DFT results

indium(III) arsenide (InAs) (F-43m), sheared along [110] on (001), cell otherwise free to relax
functional: r2SCAN meta-GGA
d(In–As) of the most stretched bond at shear strain γ = 38.5%: 2.910 Å